Simulation summary

Compound	Symmetry	System	Functional	Remark	Result
Y3LuB4	Cm	ε_biax = +1.6% in the (001) plane	DFT-HSE06	-	density of states within about 0.2 eV of the Fermi level 0.470 states/eV per atom; energy relative to the unstrained cell 5.016 meV/atom; mean in-plane stress, positive in tension 2.913 GPa
Mn2Ge	P63/mmc	strained +3% in shear between [0001] and [11-20]	r2SCAN+rVV10	-	density of states within about 0.2 eV of the Fermi level 0.467 states/eV per atom; spin polarisation near the Fermi level -13.97 %; largest spin moment on one atom 3.419 μB; energy relative to the unstrained cell 2.240 meV/atom; shear stress 1.758 GPa
anti-rutile Ti2N	-	-	MN15-L	-	density of states within about 0.2 eV of the Fermi level 0.439 states/eV per atom
VAl2	Cmmm	on the lattice of TiAl2	r2SCAN-L	-	density of states within about 0.2 eV of the Fermi level 0.749 states/eV per atom
V3Se2	I4/mmm	-	DFT (LDA)	-	density of states within about 0.2 eV of the Fermi level 0.706 states/eV per atom; shear modulus (Hill average) 37.59 GPa; Young's modulus (Hill average) 96.26 GPa; elastic constant C11 278.6 GPa; elastic constant C12 83.72 GPa; elastic constant C13 17.68 GPa
A15 V3Au	-	+2.4% biaxial (001) strain at constant perpendicular cell length	DFT-r2SCAN	doubtful: the average over energy may be far from the value at the Fermi level itself, and can even change the other way	density of states within about 0.2 eV of the Fermi level 1.669 states/eV per atom
Ta2PtPd	Cmmm	-	BLYP	-	density of states within about 0.2 eV of the Fermi level 0.752 states/eV per atom; mean Fermi velocity 4.922 10⁵ m/s
Ca2ScN3	Immm	-	DFT-PBEsol	doubtful: a missing or small moment may come from starting with too little spin, or none	density of states within about 0.2 eV of the Fermi level 0.923 states/eV per atom; Drude plasma energy (mean over directions) 3.819 eV; resistivity times mean free path, ρλ (mean over directions) 10.02 10⁻¹⁶ Ω m²
In2AlBSb4	Amm2	-	DFT-PBEsol	-	density of states within about 0.2 eV of the Fermi level 0.066 states/eV per atom; shear modulus (Hill average) 25.89 GPa; Young's modulus (Hill average) 66.78 GPa; Poisson's ratio (Hill average) 0.290; Vickers hardness (empirical estimate) 3.909 GPa; longitudinal speed of sound in a polycrystal 3.993 km/s
Pt3Cd	P4/mmm	-	DFT-PBEsol	-	density of states within about 0.2 eV of the Fermi level 1.136 states/eV per atom; mean Fermi velocity 3.468 10⁵ m/s; shear modulus (Hill average) 63.08 GPa; Young's modulus (Hill average) 172.7 GPa; elastic constant C11 328.8 GPa; elastic constant C12 138.3 GPa
Ga2AlBSb4	P3m1	-	DFT-PBEsol	-	density of states within about 0.2 eV of the Fermi level 0.057 states/eV per atom; shear modulus (Hill average) 33.77 GPa; Young's modulus (Hill average) 85.11 GPa; elastic constant C11 103.4 GPa; elastic constant C12 37.10 GPa; elastic constant C13 28.27 GPa
TaCoIrAl	Pmmm	-	WC	-	density of states within about 0.2 eV of the Fermi level 0.737 states/eV per atom; mean Fermi velocity 3.514 10⁵ m/s; spin polarisation near the Fermi level 22.05 %; largest spin moment on one atom 0.488 μB
HfGa2	P6/mmm	-	WC	-	density of states within about 0.2 eV of the Fermi level 0.164 states/eV per atom; mean Fermi velocity 4.874 10⁵ m/s
CoPt2	Immm	-	DFT-r2SCAN	-	density of states within about 0.2 eV of the Fermi level 0.709 states/eV per atom; mean Fermi velocity 4.455 10⁵ m/s; spin polarisation near the Fermi level -34.72 %; largest spin moment on one atom 2.191 μB
Te	Pm-3m	-	DFT-r2SCAN	-	density of states within about 0.2 eV of the Fermi level 0.547 states/eV per atom; mean Fermi velocity 16.08 10⁵ m/s; Drude plasma energy (mean over directions) 10.79 eV; resistivity times mean free path, ρλ (mean over directions) 6.818 10⁻¹⁶ Ω m²
MnP-type NiSi	Pnma	-	DFT-PBEsol	doubtful	density of states within about 0.2 eV of the Fermi level 0.239 states/eV per atom
VMo2W3	P4/mmm	-	DFT-r2SCAN	-	density of states within about 0.2 eV of the Fermi level 0.452 states/eV per atom
Sc2ZnAl	P4/mmm	+1% biaxial strain in the (110) plane	HSEsol	-	density of states within about 0.2 eV of the Fermi level 0.413 states/eV per atom; mean Fermi velocity 4.605 10⁵ m/s; energy relative to the unstrained cell 2.432 meV/atom; mean in-plane stress, positive in tension 1.984 GPa
Y2BiO2	I4/mmm	uniaxially strained by +4.5% along [100]	mBEEF	-	density of states within about 0.2 eV of the Fermi level 0.123 states/eV per atom; uniaxial stress, positive in tension 3.750 GPa
SrPtPdGa2	I-4m2	-	DFT-r2SCAN	-	density of states within about 0.2 eV of the Fermi level 0.517 states/eV per atom; Drude plasma energy (mean over directions) 5.343 eV; Drude plasma energy (in the basal plane) 5.578 eV; Drude plasma energy (along c) 4.839 eV; resistivity times mean free path, ρλ (mean over directions) 11.87 10⁻¹⁶ Ω m²; resistivity times mean free path, ρλ (in the basal plane) 10.30 10⁻¹⁶ Ω m²
La2Sb	P4/nmm	-	HISS	-	density of states within about 0.2 eV of the Fermi level 0.792 states/eV per atom
HfMoS3Te	P3m1	P = 4 GPa	rev-vdW-DF2	-	density of states within about 0.2 eV of the Fermi level 0.684 states/eV per atom
MgScSi2	P4/mmm	-	DFT-HSE06	-	density of states within about 0.2 eV of the Fermi level 0.413 states/eV per atom; mean Fermi velocity 6.819 10⁵ m/s; shear modulus (Hill average) 37.04 GPa; Young's modulus (Hill average) 96.93 GPa; elastic constant C11 105.6 GPa; elastic constant C12 71.11 GPa
AgAlSn	F-43m	keeping the PtAlSn lattice	DFT-r2SCAN	-	density of states within about 0.2 eV of the Fermi level 0.261 states/eV per atom; mean Fermi velocity 11.20 10⁵ m/s; Drude plasma energy (mean over directions) 6.712 eV; resistivity times mean free path, ρλ (mean over directions) 13.03 10⁻¹⁶ Ω m²
NbTiMo4	Cmm2	-	optB88-vdW	-	density of states within about 0.2 eV of the Fermi level 0.857 states/eV per atom
Sc2Te	I4/mmm	+1.5% biaxial strain in the (001) plane	r2SCAN+SOC	-	density of states within about 0.2 eV of the Fermi level 0.971 states/eV per atom; energy relative to the unstrained cell 3.911 meV/atom; mean in-plane stress, positive in tension 1.835 GPa
WTi2C3	Cm	on the lattice of WMo2C3	DFT-PBEsol	-	density of states within about 0.2 eV of the Fermi level 0.670 states/eV per atom; Drude plasma energy (mean over directions) 2.873 eV; resistivity times mean free path, ρλ (mean over directions) 13.98 10⁻¹⁶ Ω m²
WPt2	I4/mmm	on the lattice of TaPt2	r2SCAN-L	-	density of states within about 0.2 eV of the Fermi level 0.674 states/eV per atom; mean Fermi velocity 2.139 10⁵ m/s
HfTiZnIn	P4mm	-	r2SCAN+SOC	-	density of states within about 0.2 eV of the Fermi level 0.938 states/eV per atom; mean Fermi velocity 2.615 10⁵ m/s
Hf2VMo2	R-3m	+3.6% [11-20] uniaxial strain, lateral dimensions fixed	AM05	-	density of states within about 0.2 eV of the Fermi level 1.119 states/eV per atom
Sc2S	P4/nmm	+1.5% biaxial strain in the (100) plane, other dimensions held	WC	-	density of states within about 0.2 eV of the Fermi level 0.856 states/eV per atom
Ru2PtNi	P4mm	-	MS1	-	density of states within about 0.2 eV of the Fermi level 1.134 states/eV per atom; mean Fermi velocity 4.045 10⁵ m/s